| compound | symmetry | method | result | experiment |
|---|---|---|---|---|
| Al2ScF9 | P-3m1 | SevenNet-l3i5 (machine-learned potential) | modulus of rigidity (Hill average) 59.63 GPa; polycrystalline Young's modulus (Hill) 151.6 GPa; highest zone-center phonon frequency of the computed cell 709.9 1/cm; mixing energy relative to AlF3 and ScF3 in the Pm-3m structure 8.100 meV atom⁻¹; Poisson's ratio (Hill) 0.271; longitudinal sound velocity vl (polycrystalline) 8.302 km s⁻¹ | - |
| Ga4Pd3Y | P4/mmm | PET-OMat-S (machine-learned potential) | modulus of rigidity (Hill average) 11.44 GPa; polycrystalline Young's modulus (Hill) 32.98 GPa; elastic constant C11 97.89 GPa; elastic constant C12 91.08 GPa; elastic constant C13 91.64 GPa; elastic constant C33 111.9 GPa | - |
| InNaFr2F6 | Fm-3m | DFT (PBEsol) | modulus of rigidity (Hill average) 18.48 GPa; polycrystalline Young's modulus (Hill) 47.60 GPa; elastic constant C11 56.91 GPa; elastic constant C12 27.62 GPa; elastic constant C44 21.59 GPa | - |
| SnSi6C | P-42m | MACE-MPA-0 (machine-learned potential) | modulus of rigidity (Hill average) 26.10 GPa; polycrystalline Young's modulus (Hill) 70.07 GPa; elastic constant C11 106.8 GPa; elastic constant C12 71.20 GPa; elastic constant C13 58.87 GPa; elastic constant C33 84.72 GPa | - |
| In3GaSb4 | P-4m2 | vdW-DF2 | modulus of rigidity (Hill average) 15.73 GPa; polycrystalline Young's modulus (Hill) 39.91 GPa; elastic constant C11 51.86 GPa; elastic constant C12 12.68 GPa; elastic constant C13 21.45 GPa; elastic constant C33 43.80 GPa | - |
| WNbGeC3 | P3m1 | PET-MAD-S 1.6 (machine-learned potential) | modulus of rigidity (Hill average) 73.29 GPa; polycrystalline Young's modulus (Hill) 194.9 GPa; elastic constant C11 289.5 GPa; elastic constant C12 108.4 GPa; elastic constant C13 142.0 GPa; elastic constant C33 379.3 GPa | - |
| zinc-blende CdTe | F-43m | DFT (r2SCAN) | modulus of rigidity (Hill average) 14.15 GPa; polycrystalline Young's modulus (Hill) 38.05 GPa; elastic constant C11 51.89 GPa; elastic constant C12 35.06 GPa; elastic constant C44 20.05 GPa | shear modulus = 14.2 GPa, Young's modulus = 38 GPa (polycrystal, 298 K), C11 = 53.5 GPa (300 K), C12 = 36.7 GPa (cubic), C44 = 19.94 GPa (zincblende, 298 K) |
| Ta2Nb2AsP3 | Cm | PET-OMat-S (machine-learned potential) | modulus of rigidity (Hill average) 104.8 GPa; polycrystalline Young's modulus (Hill) 265.5 GPa; highest zone-center phonon frequency of the computed cell 390.8 1/cm; mixing energy relative to Nb4AsP3 and Ta4AsP3 in the Cm structure 2.293 meV atom⁻¹; Poisson's ratio (Hill) 0.266; longitudinal sound velocity vl (polycrystalline) 6.035 km s⁻¹ | - |
| Na2FrI2Br | Cm | PET-MAD-S 1.6 (machine-learned potential) | modulus of rigidity (Hill average) 7.94 GPa; polycrystalline Young's modulus (Hill) 20.12 GPa; Poisson's ratio (Hill) 0.266; longitudinal sound velocity vl (polycrystalline) 2.403 km s⁻¹; polycrystalline transverse sound velocity 1.356 km s⁻¹; elastic Debye temperature θD 132.9 K | - |
| GaCdNi | Amm2 | PET-OMat-S (machine-learned potential) | modulus of rigidity (Hill average) 37.71 GPa; polycrystalline Young's modulus (Hill) 98.66 GPa; Poisson's ratio (Hill) 0.308; longitudinal sound velocity vl (polycrystalline) 4.232 km s⁻¹; polycrystalline transverse sound velocity 2.229 km s⁻¹; elastic Debye temperature θD 285.4 K | - |
| MgCdZn2Te4 | R3m | PET-MAD-S 1.6 (machine-learned potential) | modulus of rigidity (Hill average) 17.77 GPa; polycrystalline Young's modulus (Hill) 46.56 GPa; elastic constant C11 68.16 GPa; elastic constant C12 27.97 GPa; elastic constant C13 24.58 GPa; elastic constant C33 78.23 GPa | - |
| Al2S2Se | Imm2 | PET-OMAD-S (machine-learned potential) | modulus of rigidity (Hill average) 24.14 GPa; polycrystalline Young's modulus (Hill) 58.88 GPa; Poisson's ratio (Hill) 0.220; longitudinal sound velocity vl (polycrystalline) 4.772 km s⁻¹; polycrystalline transverse sound velocity 2.860 km s⁻¹; elastic Debye temperature θD 335.3 K | - |